Formula  Symmetry  System  Method  Tensile surface stress averaged over directions [N/m]
CaAu2Si2  I4/mmm  (0 0 1) slab, half a layer of Au termination above Si  DFT (r2SCAN)  -0.8
La3Ga4Al2  C2/m  (001) surface, ending in Ga over La  DFT (r2SCAN)  0.5
NbFeAs  Pnma  (1 0 0) slab, Nb termination above Fe  DFT (r2SCAN)  0.9
TiCuGe  Pnma  (1 0 0) slab, Ti termination above Cu  DFT (r2SCAN)  -1.7
ErRh2Si2  I4/mmm  (0 0 1) slab, half a layer of Er termination above Si  DFT (r2SCAN)  0.5
Ba3Co(CN)3  P6_3/m  (10-10) slab, N termination above Ba  DFT (r2SCAN)  0.5
DyNi2P2  I4/mmm  (1 0 1) slab, P termination above Ni  DFT (r2SCAN)  1.4
YIrAl  Pnma  (0 0 1) slab, Y termination above Ir  DFT (r2SCAN)  1.2